First-principles data

Q: What does r2SCAN+D3(BJ) give for a vanadium substitutional on Hf (next to 3 S and 3 Se) in trigonal ZrHf<sub>2</sub>S<sub>5</sub>Se (space group P3m1) (12.5% V-doped)?
A: The net spin moment of the cell is 1 μB and the largest spin moment on one atom is 1.463 μB.